Calculated properties

SiMe3F adsorbed on bare α-Al2O3(0001), coverage 0.73 per nm², intact
functional: r2SCAN+rVV10
remark: not checked against measurements; at best metastable, as a reacted form is lower in r2SCAN+rVV10
adsorption energy (negative if bound): -1.39 eV

AlCl3 adsorbed on bare tetragonal SrTiO3(001), SrO-ended, coverage 0.83 per nm², intact
functional: rev-vdW-DF2//r2SCAN+rVV10
remark: not checked against measurements; the real surface's reconstruction is left out; counts from the monomer, though the vapour can be largely dimers
adsorption energy (negative if bound): -4.10 eV

MoOBr adspecies on the Si termination of Mo3Si(110)
functional: rev-vdW-DF2
remark: this method missed its lab check
adsorption energy (negative if bound): -5.27 eV
formation energy (against Mo(s), HBr(g), H2O(g) and H2(g)): -1.88 eV

SiH4 on the α-cristobalite SiO2(101) facet with 4.9 NH2 moieties per nm², not dissociated, surface concentration 0.61E14 cm-2
functional: ωB97M-V//r2SCAN+rVV10
remark: not checked against measurements; the surface is metastable, as it has a lower form
adsorption energy (negative if bound): -0.25 eV

Al(N(CH3)2)2(EtCp) adsorbed on Al/Co-terminated CoAl(110)
functional: r2SCAN+rVV10//rev-vdW-DF2
remark: the same calculation in rev-vdW-DF2 missed its lab check; the slab's lower magnetic state isn't used
adsorption energy (negative if bound): -3.91 eV
formation energy (against Al(s), CH4(g), NH3(g) and H2(g)): 7.80 eV

BuNH2 adsorbed on bare Cu2O(111), not dissociated, surface concentration 0.81E14 cm-2
functional: rev-vdW-DF2//r2SCAN+rVV10
adsorption energy (negative if bound): -1.87 eV

SiH(NMe2)3 adsorbed on bare Co(0001), coverage 1.19 per nm², intact
functional: vdW-DF2
remark: the same calculation in r2SCAN+rVV10 missed its lab check; at best metastable, as a reacted form is lower in r2SCAN+rVV10
adsorption energy (negative if bound): -0.82 eV

N2/AlN(0001) with NH2 and NH3 on the top-layer Al atoms in a 3:1 ratio, not dissociated, surface concentration 1.00E14 cm-2
functional: RPBE-D3//r2SCAN+rVV10
remark: not checked against measurements; the slab has an unscreened polarization field
adsorption energy (negative if bound): -0.11 eV

B2H6(ads) on surface-fluorinated monoclinic-phase HfO2(-111) with 18.3 F per 100 Å², not dissociated, surface concentration 0.76E14 cm-2
functional: r2SCAN+rVV10
remark: not checked against measurements; the surface is metastable, as it has a lower form
adsorption energy (negative if bound): -0.38 eV

HCl/Si(100) adsorption system, bare p(2×2) substrate with buckled dimers, not dissociated, surface concentration 0.85E14 cm-2
functional: RPA@PBEsol//r2SCAN+rVV10
remark: not checked against measurements; at best metastable, as a reacted form is lower in r2SCAN+rVV10
adsorption energy (negative if bound): -0.21 eV

AlHMe2 adsorbed on hydroxylated monoclinic ZrO2(-111), with 4.5 bridging OH per nm², coverage 0.75 per nm², intact
functional: rev-vdW-DF2//r2SCAN+rVV10
remark: not checked against measurements; counts from the monomer, though the vapour can be largely dimers; a bond of the surface opens
adsorption energy (negative if bound): -2.28 eV

Ti(N(CH3)2)2Cl2 adsorbed on Al-terminated γ-TiAl(110)
functional: optB88-vdW//rev-vdW-DF2
remark: the same calculation in rev-vdW-DF2 missed its lab check
adsorption energy (negative if bound): -2.41 eV
formation energy (against Ti(s), CH4(g), NH3(g), HCl(g) and H2(g)): -2.67 eV